{"formula": "a free-standing (001) film of 6 cation layers cut from monoclinic (P21/c) ZrO2", "case": "with 2 H2O taken up on each face per 27 Å² cell", "xc": "HSE06 on r²SCAN+rVV10 geometries", "remark": "not checked against measurements", "energy with respect to the bulk monoclinic (P21/c) phase and isolated H2O at 0 K [meV per cation]": 5.9}